Computed values

HSE06 on r2SCAN+rVV10 geometries run on rutile TiO2 with 1 Hf for Ti in 8 formula units, (110) film at -2% biaxial strain, space group C2/m (remark: not checked against measurements; for one orientation of the dopants) finished: computed band gap E_g = 3.55 eV